{"formula": "a shorted capacitor of wurtzite GaN (0001) between Ti-ended TiC(111) electrodes", "case": "8 cation planes thick, rock-salt TiC strained to fit the film, abrupt single-domain model, planes counted from the interface that the polarization points away from", "xc": "r²SCAN+rVV10", "remark": "not checked against measurements", "out-of-plane polar cation-anion offset in cation plane 1 [Å]": 0.64, "out-of-plane polar cation-anion offset in cation plane 2 [Å]": 0.65, "out-of-plane polar cation-anion offset in cation plane 3 [Å]": 0.65, "out-of-plane polar cation-anion offset in cation plane 4 [Å]": 0.65, "out-of-plane polar cation-anion offset in cation plane 5 [Å]": 0.65, "out-of-plane polar cation-anion offset in cation plane 6 [Å]": 0.65}
{"formula": "short-circuited WN(0001)/ZrO2(111)/WN(0001) capacitor with a polar Pca2_1 film and N-terminated electrodes", "case": "6 cation monolayers, NiAs-structured WN epitaxially strained to the film, atomically sharp interfaces, single domain, P measured from cubic fluorite, layers counted from the interface P points away from", "xc": "r²SCAN+rVV10", "remark": "not checked against measurements; an electrode reconstructed", "out-of-plane polar cation-anion offset in cation plane 1 [Å]": 0.00, "out-of-plane polar cation-anion offset in cation plane 2 [Å]": 0.09, "out-of-plane polar cation-anion offset in cation plane 3 [Å]": 0.10, "out-of-plane polar cation-anion offset in cation plane 4 [Å]": 0.11, "out-of-plane polar cation-anion offset in cation plane 5 [Å]": 0.11, "out-of-plane polar cation-anion offset in cation plane 6 [Å]": 0.19}
{"formula": "shorted SrRuO3(001)/PbTiO3(001)/SrRuO3(001) MFM stack (tetragonal P4mm ferroelectric, SrO electrode termination)", "case": "9 cation planes thick, ending in TiO2, cubic perovskite SrRuO3 strained to fit the film, abrupt single-domain model, polarity named as it started, planes counted from the interface that the polarization points away from", "xc": "r²SCAN+rVV10", "remark": "not checked against measurements; the film lost most of its polarization as it relaxed", "out-of-plane polar cation-anion offset in cation plane 1 [Å]": 0.02, "out-of-plane polar cation-anion offset in cation plane 2 [Å]": 0.01, "out-of-plane polar cation-anion offset in cation plane 3 [Å]": 0.00, "out-of-plane polar cation-anion offset in cation plane 4 [Å]": 0.01, "out-of-plane polar cation-anion offset in cation plane 5 [Å]": 0.00, "out-of-plane polar cation-anion offset in cation plane 6 [Å]": 0.00}
{"formula": "a shorted capacitor of wurtzite Al0.67Sc0.33N (0001) between Al(111) electrodes", "case": "8 cation planes thick, ordered alloy with zigzag chains of the rarer cation, fcc Al strained to fit the film, abrupt single-domain model, planes counted from the interface that the polarization points away from", "xc": "r²SCAN+rVV10", "remark": "not checked against measurements; an electrode reconstructed", "out-of-plane polar cation-anion offset in cation plane 1 [Å]": 0.49, "out-of-plane polar cation-anion offset in cation plane 2 [Å]": 0.51, "out-of-plane polar cation-anion offset in cation plane 3 [Å]": 0.52, "out-of-plane polar cation-anion offset in cation plane 4 [Å]": 0.51, "out-of-plane polar cation-anion offset in cation plane 5 [Å]": 0.51, "out-of-plane polar cation-anion offset in cation plane 6 [Å]": 0.51}